compound & space group & case & theory & remark & γ$_{surf}$ [J/m²] \\
\hline
Mo$_4$W$_3$Nb$_2$ & P-3m1 & (11-20) surface plane, 8.9 Å film & PBEsol & - & 3.2 \\
AlNiPt$_2$Co$_2$ & P4mm & (110) surface plane, 5.7 Å film & LDA & doubtful: it includes the strain energy of another functional's geometry & 2.9 \\
BaPtGe & P213 & (001) surface, 6.7 Å film & PBEsol & - & 1.0 \\
CsI$_2$Br (cesium bromodiiodide) & Pnma & (001) surface plane, 4.8 Å film & r2SCAN+SOC & doubtful: it includes the strain energy of another functional's geometry & 0.1 \\
RhIr$_2$Cr & Ama2 & (100) surface plane, 8.5 Å film & r2SCAN+rVV10 & doubtful: it includes the strain energy of another functional's geometry & 2.7 \\
Al$_6$CuNiPt$_2$ & P3m1 & (11-20) surface plane, 6.2 Å film & LDA & doubtful: it includes the strain energy of another functional's geometry & 1.8 \\
CuPt$_5$ & C2/m & (100) surface plane, 11.6 Å film & MEAM (force field) & - & 2.2 \\
ZnAgYLa & F-43m & (110) surface plane, 12.9 Å film & HSE06 & doubtful: it includes the strain energy of another functional's geometry & 0.9 \\
Al$_5$TaTi$_4$ & P2/m & (110) surface plane, 10.3 Å film & optB88-vdW & doubtful: it includes the strain energy of another functional's geometry & 2.1 \\
RhRuTi$_2$ & Fm-3m & (110) surface plane, 6.5 Å film & HSE06 & doubtful: it includes the strain energy of another functional's geometry & 2.2 \\
AlCsSe$_2$ & C2/c & (100) surface plane, 10.6 Å film & LDA & doubtful: it includes the strain energy of another functional's geometry & 0.2 \\
Tl$_3$Sr & Pm-3m & (111) surface plane, 11.3 Å film & vdW-DF3-opt1 & doubtful: it includes the strain energy of another functional's geometry & 0.6 \\